| formula | space group | case | functional | remark | result |
|---|---|---|---|---|---|
| MgCd3TeSe3 | R3m | - | r²SCAN | - | me* 0.13 m_e |
| AgAu2GeSr | Imm2 | - | PET-OMAD-S (machine-learned potential) | - | modulus of rigidity (Hill average) 16.10 GPa; aggregate Young's modulus Y (VRH) 45.13 GPa; Poisson's ratio (Hill) 0.402; longitudinal wave velocity of the polycrystalline aggregate 3.093 km s⁻¹; isotropic aggregate VS 1.254 km s⁻¹; elastic Debye temperature θD 152.1 K |
| CsNa2RbSSe | Imm2 | - | LC-ωPBE | - | computed energy band gap 7.9 eV |
| Al6Ga2N7P | P3m1 | - | optPBE-vdW | doubtful: it includes the strain energy of another functional's geometry | enthalpy of formation -1.2 eV per atom |
| Co2Rh | Fd-3m | neutral Rh antisite on the Co site (RhCo), Co-rich limit, 24-atom supercell | GGA-PBEsol | - | defect formation energy 0.6 eV |
| FeTa3 | Pm-3n | Ti substituting for Ta (TiTa), 1 of 24 replaced | optB88-vdW | - | density of electronic states g(E) within roughly 0.4 eV on either side of the Fermi level 0.810 states/eV per atom |
| HgTe2Zn (100) surface | Pna21 | 7.7 Å thick film | GGA-PBEsol | - | E_vac − E_VBM 5.1 eV |
| Br2Cl2Zr | P2/c | - | RS-DDH | - | computed energy band gap 4.9 eV |
| SbSe | C2/m | atomically thin sheet, 1L | r2SCAN+rVV10 | doubtful | WF 4.7 eV |
| Cs2HfBrI5 | I4mm | Te substituting for Br, 1 in 4 | PET-OMat-S (machine-learned potential) | - | substitutional energy 2.5 eV |
| Ir2Np | Fd-3m | Hf substituting for Np (HfNp), 1 of 8 replaced | GGA-PBEsol | - | density of electronic states g(E) within roughly 0.4 eV on either side of the Fermi level 1.981 states/eV per atom; near-EF spin polarization 58.57 %; total spin magnetic moment of the cell 21.99 μ_B; largest atomic spin magnetic moment 3.099 μ_B |
| NaCl-type barium polonide | - | - | GGA-PBEsol | - | longitudinal wave velocity of the polycrystalline aggregate 2.783 km s⁻¹; isotropic aggregate VS 1.569 km s⁻¹; elastic Debye temperature θD 146.9 K |
| Al3IrMo3Pt | R3 | neutral Ir antisite on the Pt site (IrPt), 32-atom cell, chemical potentials of the pure elements | HSE | doubtful: it includes the strain energy of another functional's geometry | defect formation energy 0.0 eV |
| BiO3Sr | R3 | neutral interstitial Li (Li_i), 30-atom cell, chemical potentials of the pure elements | MACE-MPA-0 (machine-learned potential) | - | defect formation energy -1.8 eV |
| Cd3SSe2 (10-10) surface | P63mc | 7.3 Å thick film | DFT-LDA | doubtful: it includes the strain energy of another functional's geometry | E_surf 0.4 J/m² |
| Au2ScY2 (101) surface | P4/mbm | 11.8 Å thick film | r2SCAN+SOC | doubtful: it includes the strain energy of another functional's geometry | E_surf 1.3 J/m² |